{"compound": "tetragonal ZrO2:Lu,Nb (P42/nmc, 12.5% Lu and 12.5% Nb relative to all cations)", "system": "stress-free, one quasi-random Zr24Lu4Nb4O64 cell", "method": "r2SCAN+rVV10", "V per cation [Å^3]": 33.75}
{"compound": "polar orthorhombic (Pca21) Hf0.5Zr0.5O2 with Ce on 6.25% of the cation sites", "system": "(001) film at +2% biaxial strain, one quasi-random Hf15Zr15Ce2O64 cell, single domain, axis 1 the long one and 3 along the polarization as counted from fluorite", "method": "r²SCAN", "remark": "not checked against measurements", "e33 [C/m2]": -2.18, "e31 [C/m2]": -3.50, "e32 [C/m2]": -2.14, "e15 [C/m2]": -0.63, "e24 [C/m2]": 0.44}
{"compound": "orthorhombic lanthanum indium oxide", "space_group": "Pnma, No. 62", "method": "r2SCAN+rVV10 with PBEsol's Born charges and ε∞", "ε_s (at 0 K)": 24.5}
{"compound": "the Σ31 (7-32)[11-2] symmetric tilt grain boundary in fcc Cu", "method": "r²SCAN", "remark": "a lower structure may exist", "minimum Cu–Cu separation [angstrom]": 2.28}
{"compound": "bare Cu(111) versus amorphous SiO2 with 4.1 OH per nm²", "system": "initial uptake of (cyclopentadienyl)trimethoxohafnium after the inhibitor bis(dimethylamino)dimethylsilane (100 Pa; a layer with a one-molecule gap in each cell wherever it stays), precursor at 10 Pa", "method": "transition-state theory on optB88-vdW//r2SCAN+rVV10 (no better than guessing on published processes)", "remark": "r2SCAN+rVV10 missed its lab check on sticking probabilities; first steps on ideal surfaces, not a film's selectivity; one patch of a glass that a learned potential made; the limits are for a further step that takes 1 s or no time; the slab has a lower form; this approach missed its lab check on selectivity; uptake on SiO2 is rough", "lower limit of log10 of the uptake-rate ratio Cu(111)/SiO2 at 150 °C": -5.9, "lower limit of log10 of the uptake-rate ratio Cu(111)/SiO2 at 250 °C": -7.3, "lower limit of log10 of the uptake-rate ratio Cu(111)/SiO2 at 350 °C": -7.9, "upper bound on log10 of the uptake-rate ratio, Cu(111) to SiO2, at 150 °C": -4.3, "upper bound on log10 of the uptake-rate ratio, Cu(111) to SiO2, at 250 °C": -3.7, "upper bound on log10 of the uptake-rate ratio, Cu(111) to SiO2, at 350 °C": -2.9}
{"compound": "CH2N_ad → CH2_ad + N_ad on TiN(100) (mixed N and Ti termination)", "method": "rev-vdW-DF2", "remark": "a much lower path may exist", "C-N separation at the saddle point for the dissociating bond [angstrom]": 2.44, "imaginary frequency of the transition state (magnitude, rigid slab) [1/cm]": 267, "net QTAIM charge on the adsorbate in the transition state [e]": -1.16, "ZPVE correction to the forward barrier height [eV]": -0.08}
{"compound": "the gas-phase dissociative ionization e⁻ + Hf(OH)3 → Hf(OH)2 + OH⁺ + 2 e⁻", "method": "B2GP-PLYP-D3(BJ)//ωB97X-D3(BJ)", "remark": "not checked against measurements", "thermochemical onset at 0 K [eV]": 18.39}
{"compound": "nickel disilicide", "space_group": "Fm-3m, No. 225", "system": "free-standing (111) slab, 1.24 nm thick,, 12 atomic layers, both faces Si-terminated and cut 0.78 Å above the next Ni layer, with 8 F atoms/nm² adsorbed in an ordered layer on the top face, 300 K, current along [1-21]", "method": "RPBE on rescaled r2SCAN geometries", "remark": "not checked against measurements", "width-normalized ballistic conductance [G₀/nm]": 7.25, "ballistic electrical conductance divided by cross-section area [×10¹⁵ S/m²]": 0.444, "per-area ballistic conductance ratio (G/A)/(G/A)_bulk": 0.716, "ratio of electrical conductivity to that of the bulk for a common constant relaxation time": 0.622, "ballistic conductance relative to the clean film along the same crystal direction": 0.805}